ZB indium(III) arsenide, P replacing In, charge +2, no free-carrier scattering, 1e20 defects/cm³ by HSE06 (partly with r2SCAN force constants) + T-matrix and Boltzmann transport (remark: the same calculation in r2SCAN missed its lab check on dopants that give free carriers; the defect's scattering is probably a little low) -> mean phonon relaxation rate due to defect scattering at 0.5 THz 0.046 ns⁻¹, mean phonon relaxation rate due to defect scattering at 1 THz 1.2 ns⁻¹, mean phonon relaxation rate due to defect scattering at 1.5 THz 31 ns⁻¹, mean phonon relaxation rate due to defect scattering at 2 THz 73 ns⁻¹
wurtzite gallium(III) nitride (space group P6_3mc), W replacing Ga, charge +3, no free-carrier scattering, 1e20 defects/cm³ by PBEsol (partly with r2SCAN force constants) + T-matrix and Boltzmann transport (remark: the same calculation in r2SCAN missed its lab check on dopants that give free carriers; the defect's scattering is probably a little low; from a small supercell, whose images affect the defect strongly) -> mean phonon relaxation rate due to defect scattering at 1 THz 0.21 ns⁻¹, mean phonon relaxation rate due to defect scattering at 1.5 THz 1.2 ns⁻¹, mean phonon relaxation rate due to defect scattering at 2 THz 4.7 ns⁻¹, mean phonon relaxation rate due to defect scattering at 3 THz 50 ns⁻¹, mean phonon relaxation rate due to defect scattering at 4 THz 100 ns⁻¹, mean phonon relaxation rate due to defect scattering at 6 THz 100 ns⁻¹
3C-carborundum, Ge replacing C, neutral, 1e20 defects/cm³ by HSE06 (partly with r2SCAN force constants) + T-matrix and Boltzmann transport (remark: the same calculation in r2SCAN missed its lab check) -> mean phonon relaxation rate due to defect scattering at 2 THz 0.48 ns⁻¹, mean phonon relaxation rate due to defect scattering at 3 THz 3.9 ns⁻¹, mean phonon relaxation rate due to defect scattering at 4 THz 32 ns⁻¹, mean phonon relaxation rate due to defect scattering at 6 THz 240 ns⁻¹, mean phonon relaxation rate due to defect scattering at 8 THz 110 ns⁻¹, mean phonon relaxation rate due to defect scattering at 12 THz 97 ns⁻¹
zinc telluride (space group F-43m), Cd replacing Zn, neutral, 1e20 defects/cm³ by HSE06 (partly with r2SCAN force constants) + T-matrix and Boltzmann transport (remark: the same calculation in r2SCAN missed its lab check; a lower structure may have been missed; this charge state may not be the stable one) -> mean phonon relaxation rate due to defect scattering at 0.5 THz 0.031 ns⁻¹, mean phonon relaxation rate due to defect scattering at 1 THz 2.3 ns⁻¹, mean phonon relaxation rate due to defect scattering at 1.5 THz 40 ns⁻¹, mean phonon relaxation rate due to defect scattering at 2 THz 17 ns⁻¹
beta-trisilicon tetranitride, Sc replacing Si, charge -1, no free-carrier scattering, 1e20 defects/cm³ by r2SCAN + T-matrix and Boltzmann transport (remark: this method missed its lab check on dopants that give free carriers; the defect's scattering is probably a little low; this method makes the pure crystal's conductivity far too high) -> mean phonon relaxation rate due to defect scattering at 2 THz 1.7 ns⁻¹, mean phonon relaxation rate due to defect scattering at 3 THz 27 ns⁻¹, mean phonon relaxation rate due to defect scattering at 4 THz 82 ns⁻¹, mean phonon relaxation rate due to defect scattering at 6 THz 210 ns⁻¹, mean phonon relaxation rate due to defect scattering at 8 THz 180 ns⁻¹, mean phonon relaxation rate due to defect scattering at 12 THz 130 ns⁻¹
magnesia (space group Fm-3m), Ce replacing Mg, charge +2, no free-carrier scattering, 1e20 defects/cm³ by PBEsol (partly with r2SCAN force constants) + T-matrix and Boltzmann transport (remark: the same calculation in r2SCAN missed its lab check on dopants that give free carriers; the defect's scattering is probably a little low) -> mean phonon relaxation rate due to defect scattering at 2 THz 3.4 ns⁻¹, mean phonon relaxation rate due to defect scattering at 3 THz 42 ns⁻¹, mean phonon relaxation rate due to defect scattering at 4 THz 410 ns⁻¹, mean phonon relaxation rate due to defect scattering at 6 THz 110 ns⁻¹, mean phonon relaxation rate due to defect scattering at 8 THz 140 ns⁻¹, mean phonon relaxation rate due to defect scattering at 12 THz 240 ns⁻¹
argutite (germanium oxide), N replacing O, neutral, 1 unpaired electron, 1e20 defects/cm³ by r2SCAN + T-matrix and Boltzmann transport (remark: this method missed its lab check; leaves out scattering by the defect's spin or reorientation) -> mean phonon relaxation rate due to defect scattering at 1.5 THz 0.030 ns⁻¹, mean phonon relaxation rate due to defect scattering at 2 THz 0.092 ns⁻¹, mean phonon relaxation rate due to defect scattering at 3 THz 0.53 ns⁻¹, mean phonon relaxation rate due to defect scattering at 4 THz 3.0 ns⁻¹, mean phonon relaxation rate due to defect scattering at 6 THz 11 ns⁻¹, mean phonon relaxation rate due to defect scattering at 8 THz 7.0 ns⁻¹
wurtzite zinc(II) oxide, Hf replacing Zn, charge +2, no free-carrier scattering, 1e20 defects/cm³ by r2SCAN + T-matrix and Boltzmann transport (remark: this method missed its lab check on dopants that give free carriers; the defect's scattering is probably a little low; the change in the bonds probably reaches beyond the atoms calculated; the longest shear waves are probably too slow) -> mean phonon relaxation rate due to defect scattering at 0.5 THz 1.2 ns⁻¹, mean phonon relaxation rate due to defect scattering at 1 THz 32 ns⁻¹
β-gallia, Si replacing Ga, tetrahedral Ga site, charge +1, no free-carrier scattering, 1e20 defects/cm³ by r2SCAN + T-matrix and Boltzmann transport (remark: this method missed its lab check on dopants that give free carriers; the defect's scattering is probably a little low; the longest shear waves are probably too slow) -> mean phonon relaxation rate due to defect scattering at 1 THz 0.18 ns⁻¹
zinc-blende BP (space group F-43m), Si on P's site, charge -1, no free-carrier scattering, 1e20 defects/cm³ by r2SCAN + T-matrix and Boltzmann transport (remark: this method missed its lab check on dopants that give free carriers; the change in the bonds probably reaches beyond the atoms calculated) -> mean phonon relaxation rate due to defect scattering at 1.5 THz 0.0015 ns⁻¹, mean phonon relaxation rate due to defect scattering at 2 THz 0.0046 ns⁻¹, mean phonon relaxation rate due to defect scattering at 3 THz 0.023 ns⁻¹, mean phonon relaxation rate due to defect scattering at 4 THz 0.074 ns⁻¹, mean phonon relaxation rate due to defect scattering at 6 THz 0.74 ns⁻¹, mean phonon relaxation rate due to defect scattering at 8 THz 6.1 ns⁻¹
ZnInGaO4 (space group R3m), Sn on Zn's site, ordered model, charge +2, no free-carrier scattering, 1e20 defects/cm³ by r2SCAN + T-matrix and Boltzmann transport (remark: this method missed its lab check on dopants that give free carriers; the defect's scattering is probably a little low; the real, disordered material conducts heat much less well) -> mean phonon relaxation rate due to defect scattering at 0.5 THz 0.015 ns⁻¹, mean phonon relaxation rate due to defect scattering at 1 THz 0.24 ns⁻¹, mean phonon relaxation rate due to defect scattering at 1.5 THz 1.4 ns⁻¹, mean phonon relaxation rate due to defect scattering at 2 THz 8.4 ns⁻¹, mean phonon relaxation rate due to defect scattering at 3 THz 48 ns⁻¹, mean phonon relaxation rate due to defect scattering at 4 THz 36 ns⁻¹
zinc-blende gallium(III) phosphide, vanadium replacing Ga, neutral, 2 unpaired electrons, 1e20 defects/cm³ by HSE06 (partly with r2SCAN force constants) + T-matrix and Boltzmann transport (remark: the same calculation in r2SCAN missed its lab check; leaves out scattering by the defect's spin or reorientation; from a small supercell, whose images affect the defect strongly) -> mean phonon relaxation rate due to defect scattering at 0.5 THz 0.0088 ns⁻¹, mean phonon relaxation rate due to defect scattering at 1 THz 0.16 ns⁻¹, mean phonon relaxation rate due to defect scattering at 1.5 THz 0.96 ns⁻¹, mean phonon relaxation rate due to defect scattering at 2 THz 3.9 ns⁻¹, mean phonon relaxation rate due to defect scattering at 3 THz 20 ns⁻¹
zinc-blende indium(III) phosphide, Ru replacing In, charge +1, no free-carrier scattering, 1e20 defects/cm³ by PBEsol (partly with r2SCAN force constants) + T-matrix and Boltzmann transport (remark: the same calculation in r2SCAN missed its lab check on dopants that give free carriers; the defect's scattering is probably a little low; from a small supercell, whose images affect the defect strongly) -> mean phonon relaxation rate due to defect scattering at 0.5 THz 0.019 ns⁻¹, mean phonon relaxation rate due to defect scattering at 1 THz 0.80 ns⁻¹, mean phonon relaxation rate due to defect scattering at 1.5 THz 16 ns⁻¹, mean phonon relaxation rate due to defect scattering at 2 THz 51 ns⁻¹, mean phonon relaxation rate due to defect scattering at 3 THz 11 ns⁻¹
zinc-blende aluminium arsenide (space group F-43m), Zn replacing Al, charge -1, no free-carrier scattering, 1e20 defects/cm³ by HSE06 (partly with r2SCAN force constants) + T-matrix and Boltzmann transport (remark: the same calculation in r2SCAN missed its lab check on dopants that give free carriers; the defect's scattering is probably a little low) -> mean phonon relaxation rate due to defect scattering at 0.5 THz 0.0065 ns⁻¹, mean phonon relaxation rate due to defect scattering at 1 THz 0.15 ns⁻¹, mean phonon relaxation rate due to defect scattering at 1.5 THz 1.6 ns⁻¹, mean phonon relaxation rate due to defect scattering at 2 THz 26 ns⁻¹, mean phonon relaxation rate due to defect scattering at 3 THz 49 ns⁻¹, mean phonon relaxation rate due to defect scattering at 4 THz 38 ns⁻¹
cubic diamond (carbon), substitutional Y atom, charge -1, no free-carrier scattering, 1e20 defects/cm³ by r2SCAN + T-matrix and Boltzmann transport (remark: this method missed its lab check on dopants that give free carriers) -> mean phonon relaxation rate due to defect scattering at 4 THz 1500 ns⁻¹, mean phonon relaxation rate due to defect scattering at 6 THz 32 ns⁻¹, mean phonon relaxation rate due to defect scattering at 8 THz 36 ns⁻¹, mean phonon relaxation rate due to defect scattering at 12 THz 90 ns⁻¹, mean phonon relaxation rate due to defect scattering at 16 THz 180 ns⁻¹, mean phonon relaxation rate due to defect scattering at 24 THz 140 ns⁻¹
rutile SnO2 (space group P42/mnm), W on Sn's site, charge +2, no free-carrier scattering, 1e20 defects/cm³ by PBEsol (partly with r2SCAN force constants) + T-matrix and Boltzmann transport (remark: the same calculation in r2SCAN missed its lab check on dopants that give free carriers; the defect's scattering is probably a little low; the change in the bonds probably reaches beyond the atoms calculated) -> mean phonon relaxation rate due to defect scattering at 1.5 THz 2.5 ns⁻¹, mean phonon relaxation rate due to defect scattering at 2 THz 56 ns⁻¹, mean phonon relaxation rate due to defect scattering at 3 THz 74 ns⁻¹, mean phonon relaxation rate due to defect scattering at 4 THz 68 ns⁻¹, mean phonon relaxation rate due to defect scattering at 6 THz 76 ns⁻¹, mean phonon relaxation rate due to defect scattering at 8 THz 150 ns⁻¹
bromellite (beryllia), Hf replacing Be, charge +2, no free-carrier scattering, 1e20 defects/cm³ by r2SCAN + T-matrix and Boltzmann transport (remark: this method missed its lab check on dopants that give free carriers; the defect's scattering is probably a little low; rough, as an atom is too loosely held to be harmonic) -> mean phonon relaxation rate due to defect scattering at 3 THz 1300 ns⁻¹, mean phonon relaxation rate due to defect scattering at 4 THz 150 ns⁻¹, mean phonon relaxation rate due to defect scattering at 6 THz 83 ns⁻¹, mean phonon relaxation rate due to defect scattering at 8 THz 95 ns⁻¹, mean phonon relaxation rate due to defect scattering at 12 THz 120 ns⁻¹, mean phonon relaxation rate due to defect scattering at 16 THz 160 ns⁻¹
diamond cubic Si (space group Fd-3m), V on Si's site, charge -1, 2 unpaired electrons, no free-carrier scattering, 1e20 defects/cm³ by PBEsol (partly with r2SCAN force constants) + T-matrix and Boltzmann transport (remark: the same calculation in r2SCAN missed its lab check on dopants that give free carriers; leaves out scattering by the defect's spin or reorientation; from a small supercell, whose images affect the defect strongly) -> mean phonon relaxation rate due to defect scattering at 1 THz 0.34 ns⁻¹, mean phonon relaxation rate due to defect scattering at 1.5 THz 2.1 ns⁻¹, mean phonon relaxation rate due to defect scattering at 2 THz 11 ns⁻¹, mean phonon relaxation rate due to defect scattering at 3 THz 210 ns⁻¹, mean phonon relaxation rate due to defect scattering at 4 THz 150 ns⁻¹, mean phonon relaxation rate due to defect scattering at 6 THz 100 ns⁻¹
w-aluminium nitride, Fe replacing Al, neutral, 5 unpaired electrons, 1e20 defects/cm³ by PBEsol (partly with r2SCAN force constants) + T-matrix and Boltzmann transport (remark: the same calculation in r2SCAN missed its lab check; leaves out scattering by the defect's spin or reorientation) -> mean phonon relaxation rate due to defect scattering at 2 THz 0.29 ns⁻¹, mean phonon relaxation rate due to defect scattering at 3 THz 2.0 ns⁻¹, mean phonon relaxation rate due to defect scattering at 4 THz 11 ns⁻¹, mean phonon relaxation rate due to defect scattering at 6 THz 150 ns⁻¹, mean phonon relaxation rate due to defect scattering at 8 THz 73 ns⁻¹, mean phonon relaxation rate due to defect scattering at 12 THz 62 ns⁻¹
zinc-blende gallium(III) arsenide (space group F-43m), interstitial Mg, charge +2, no free-carrier scattering, 1e20 defects/cm³ by HSE06 (partly with r2SCAN force constants) + T-matrix and Boltzmann transport (remark: the same calculation in r2SCAN missed its lab check on dopants that give free carriers; the defect's scattering is probably a little low) -> mean phonon relaxation rate due to defect scattering at 0.5 THz 0.0063 ns⁻¹, mean phonon relaxation rate due to defect scattering at 1 THz 0.15 ns⁻¹, mean phonon relaxation rate due to defect scattering at 1.5 THz 1.6 ns⁻¹, mean phonon relaxation rate due to defect scattering at 2 THz 21 ns⁻¹, mean phonon relaxation rate due to defect scattering at 3 THz 60 ns⁻¹, mean phonon relaxation rate due to defect scattering at 4 THz 64 ns⁻¹
monoclinic hafnium dioxide, Nb replacing Hf, charge +1, no free-carrier scattering, 1e20 defects/cm³ by r2SCAN + T-matrix and Boltzmann transport (remark: this method missed its lab check on dopants that give free carriers; the defect's scattering is probably a little low; the host's anharmonic force constants fit less well than usual) -> mean phonon relaxation rate due to defect scattering at 1.5 THz 0.51 ns⁻¹, mean phonon relaxation rate due to defect scattering at 2 THz 1.6 ns⁻¹, mean phonon relaxation rate due to defect scattering at 3 THz 8.3 ns⁻¹, mean phonon relaxation rate due to defect scattering at 4 THz 24 ns⁻¹, mean phonon relaxation rate due to defect scattering at 6 THz 47 ns⁻¹, mean phonon relaxation rate due to defect scattering at 8 THz 81 ns⁻¹
diamond-cubic germanium, interstitial Si, neutral, 1e20 defects/cm³ by HSE06 (partly with r2SCAN force constants) + T-matrix and Boltzmann transport (remark: the same calculation in r2SCAN missed its lab check; from a small supercell, whose images affect the defect strongly) -> mean phonon relaxation rate due to defect scattering at 0.5 THz 0.064 ns⁻¹, mean phonon relaxation rate due to defect scattering at 1 THz 1.3 ns⁻¹, mean phonon relaxation rate due to defect scattering at 1.5 THz 16 ns⁻¹, mean phonon relaxation rate due to defect scattering at 2 THz 98 ns⁻¹, mean phonon relaxation rate due to defect scattering at 3 THz 81 ns⁻¹, mean phonon relaxation rate due to defect scattering at 4 THz 64 ns⁻¹
α-aluminium oxide, H replacing O, charge +1, no free-carrier scattering, 1e20 defects/cm³ by r2SCAN + T-matrix and Boltzmann transport (remark: this method missed its lab check on dopants that give free carriers; the defect's scattering is probably a little low) -> mean phonon relaxation rate due to defect scattering at 2 THz 0.29 ns⁻¹, mean phonon relaxation rate due to defect scattering at 3 THz 1.5 ns⁻¹, mean phonon relaxation rate due to defect scattering at 4 THz 5.2 ns⁻¹, mean phonon relaxation rate due to defect scattering at 6 THz 31 ns⁻¹, mean phonon relaxation rate due to defect scattering at 8 THz 63 ns⁻¹, mean phonon relaxation rate due to defect scattering at 12 THz 92 ns⁻¹
zinc-blende GeSi (space group F-43m), Ga replacing Ge, ordered model, charge -1, no free-carrier scattering, 1e20 defects/cm³ by PBEsol (partly with r2SCAN force constants) + T-matrix and Boltzmann transport (remark: the same calculation in r2SCAN missed its lab check on dopants that give free carriers; the real, disordered material conducts heat much less well) -> mean phonon relaxation rate due to defect scattering at 0.5 THz 0.0013 ns⁻¹, mean phonon relaxation rate due to defect scattering at 1 THz 0.021 ns⁻¹, mean phonon relaxation rate due to defect scattering at 1.5 THz 0.11 ns⁻¹, mean phonon relaxation rate due to defect scattering at 2 THz 0.87 ns⁻¹, mean phonon relaxation rate due to defect scattering at 3 THz 13 ns⁻¹, mean phonon relaxation rate due to defect scattering at 4 THz 12 ns⁻¹